Computed values

At the PBE+D3(BJ) level, a tantalum-on-hafnium substitution (TaHf) in hafnium trisulfide (space group P2₁/m) (+1.5% (001) epitaxial strain, dopant fraction 1/8) (remark: doubtful: the moment doesn't fit the electron count, so bands are partly filled on this k-mesh) shows a total spin magnetic moment of the cell of 0.776 μB and a maximum atom-resolved spin moment of 0.305 μB.

According to r2SCAN meta-GGA, a neutral H interstitial in ScCu3In2O6 (space group C2/m) (36-atom cell) has a total spin magnetic moment of the cell of 1 μB and a maximum atom-resolved spin moment of 0.221 μB.

According to DFT (PBEsol), a neutral antimony-site vacancy (VSb) in TaLi₂SbO₆ (space group R3) (40 atoms per supercell) has a total spin magnetic moment of the cell of 5 μB and a maximum atom-resolved spin moment of 0.801 μB.

At the PBE+D3 level, C substituting for N (site 2 of 2) in B3N2P (space group R32) (1 in 12) (remark: doubtful: the moment doesn't fit the electron count, so bands are partly filled on this k-mesh) shows a total spin magnetic moment of the cell of 0.556 μB and a maximum atom-resolved spin moment of 0.224 μB.

According to r2SCAN meta-GGA, a neutral zirconium-site vacancy (VZr) (8-fold site) in Zr₃GeO₈ (space group I-42m) (24 atoms per supercell) has a total spin magnetic moment of the cell of 4 μB and a maximum atom-resolved spin moment of 0.551 μB.

According to DFT-LDA, the neutral fluorine interstitial (Fᵢ) in TiLi₈O₆ (space group P6₃cm) (30 atoms per supercell) has a total spin magnetic moment of the cell of 1 μB and a maximum atom-resolved spin moment of 0.468 μB.

According to vdW-DF-cx, a tungsten-on-tantalum substitution (WTa) in aluminium tantalate (space group Cmmm) (substitution level 1/4) has a total spin magnetic moment of the cell of 0.997 μB and a maximum atom-resolved spin moment of 0.499 μB.

According to DFT (PBE), a neutral tellurium-on-mercury antisite (TeHg) in Hg₂STe (space group P-4m2) (32-atom supercell at -0.5% (001) epitaxial strain) has a total spin magnetic moment of the cell of 1.926 μB and a maximum atom-resolved spin moment of 0.433 μB.